DFT results

HSE06 gives ZnCrAlS4 (#74) a calculated maximum gap around the Fermi energy of 2.247 eV, a calculated energy separation between the highest filled and lowest empty states of 2.247 eV and a max. atomic spin moment ms of 2.952 Bohr magnetons. r2SCAN+SOC predicts that a neutral H interstitial in NbRuPt2 (P4/mmm) (32-atom cell) has a mean density of states in a window of roughly ±0.4 eV centred on EF of 0.543 states/eV per atom. PBEsol predicts that the (100) surface of Ba2SbSnP (P21/m) (22.1 Å film) has a surface formation energy of 0.3 J/m^2. PBEsol gives the (010) surface of Ir2MnTe6 (C2/m) (7.9 Å film) a surface formation energy of 1.0 J/m^2. r2SCAN+SOC predicts that a neutral niobium vacancy (VNb) (14-fold site) in Nb6WPt (#139) (supercell size: 32 atoms, reference: pure elements) has an energy of formation of 3.3 eV. PBEsol predicts that the (11-20) facet of CoPd2Ni (#160) (6.6 Å thin film) has a mean density of states in a window of roughly ±0.2 eV centred on EF of 1.395 states/eV per atom, a spin polarisation in the vicinity of the Fermi level of -70.33 % and a max. atomic spin moment ms of 2.073 Bohr magnetons. vdW-DF-cx gives the (11-20) surface of PdNi2Si4 (R-3m) (9.1 Å film) (remark: doubtful: it includes the strain energy of another functional's geometry) a surface formation energy of 1.9 J/m^2. PET-OMat-S (machine-learned potential) gives the (101) facet of HfCuGe2 (#129) (3.5 Å thin film) a surface formation energy of 1.3 J/m^2. PBEsol gives Sb4As2S3 (#12) a crystallographic density Dx of 5.445 g/cm^3, a ⟨dNN⟩ of 2.697 angstrom, a lattice constant a of 13.19 angstrom, a b-axis length of 3.919 angstrom, a cell length c of 9.880 angstrom and a lattice angle β of the conventional cell of 118.9 deg. r2SCAN+D3(BJ) gives CdIn2SnAs3P (#8) (remark: doubtful: it includes the strain energy of another functional's geometry) a formation energy referenced to the I-42m phases of CdIn2SnAs4 and CdIn2SnP4 of 2.123 meV atom⁻¹. WC gives RuNi2Cu2 (#166) (remark: doubtful: it includes the strain energy of another functional's geometry) an E_f of 0.1 eV atom⁻¹. rev-vdW-DF2 gives CdMn2Br6 (#12) a max. atomic spin moment ms of 4.404 Bohr magnetons. HSE06 gives a lead atom occupying a tin lattice site (PbSn) in Ca5Sn2Sb (#69) (1 of 8 replaced) a ΔE_sub of 0.3 eV. PBEsol gives HfTi2N (#65) a bulk modulus B of 157 GPa. PBEsol predicts that Pd substituting for In in CuAu-ordered CuInS2 (P-4m2) (1 in 8) (remark: doubtful) has a ΔE_sub of 1.7 eV. HSE06 gives Pd10SeS (#2) a mean density of states in a window of roughly ±0.4 eV centred on EF of 0.484 states/eV per atom.